Calculated properties

formula, symmetry, system, theory, remark, result
amorphous InGaZnO_x (In/Ga/Zn molar ratio 2/2/1), -, "Ga atom (bonded to 4 O; 2.42 Å from the defect) at interstitial H (charge +1; as a hydroxyl; nearest metals Ga at 2.4 Å, Ga at 2.4 Å, In at 2.9 Å, In at 3.1 Å and Ga at 3.1 Å)", DFT-r2SCAN, such values missed their lab check; a learned potential made the glass, ⁷¹Ga C_Q -21.9 MHz; EFG tensor asymmetry 0.16
"RuAl(100) surface reaction AlH3(N(CH3)3) → AlH3 + N(CH3)3 (Al termination, all species adsorbed)", -, -, r2SCAN+rVV10//rev-vdW-DF2, the same calculation in rev-vdW-DF2 missed its lab check, "ETS − EIS, with the adsorbed reactant as initial state 0.89 eV; ETS − E(gas-phase reactant) -1.44 eV"
AlB2, P6/mmm, -, PBEsol + Boltzmann transport, the same calculation in r2SCAN missed its lab check, "ρa(373 K), phonon-limited 5.51 uOhm cm; c-axis phonon-limited resistivity at 373 K 4.73 uOhm cm; direction-averaged phonon-limited resistivity at 373 K 5.23 uOhm cm"
InGaZnO4 in a low-density amorphous state at 4.75 g/cm³, -, "In atom (with a share of the trapped electrons; neighbours O at 2.08, 2.17, 2.27 and 2.54 Å; nearest metal Ga at 2.61 Å; 1.46 Å from the defect) at an O vacancy (charge 0; the missing O was bonded to 2 In and 1 Ga; nearest metals In at 1.5 Å, Ga at 1.9 Å, Zn at 3.0 Å, In at 3.1 Å and Ga at 3.4 Å)", DFT-r2SCAN, a learned potential made the glass; includes a lasting rearrangement of the glass, "gain ΔNs in sphere-integrated s-state occupation, referenced to the same atom in the defect-free system 0.15"
Mo(CO)2* → Mo(CO)* + CO* on Mo(111), -, -, rev-vdW-DF2, the saddle has no imaginary mode on a rigid slab, "dTS(Mo-C), breaking bond 3.41 angstrom; net Bader charge of the adsorbate at the transition state -1.61 e; zero-point energy correction to the forward activation energy -0.02 eV"
amorphous ternary oxide containing indium and gallium in a mole ratio of 1 to 5, -, "O atom (bonded to 3 Ga; 2.80 Å from the defect) at interstitial H (charge -1; as H on metal; nearest metals Ga at 1.5 Å, Ga at 2.8 Å, Ga at 3.1 Å, Ga at 3.3 Å and In at 3.4 Å)", DFT-r2SCAN, such values missed their lab check; a learned potential made the glass; usually not the lowest form at this charge, C_Q(¹⁷O) 5.12 MHz; EFG tensor asymmetry 0.10
reaction CH3CO* + O* → CH2CO* + OH* on the Ru(10-15) surface, -, -, RPBE//rev-vdW-DF2, -, activation energy relative to the separately adsorbed reactants 1.53 eV
the gas-phase reaction Nb(OiPr)5 → NbH(OiPr)4 + Me2CO, -, -, ωB97M(2)//PBE0-D3(BJ), not checked against measurements, reaction enthalpy at 298 K 175.8 kJ mol⁻¹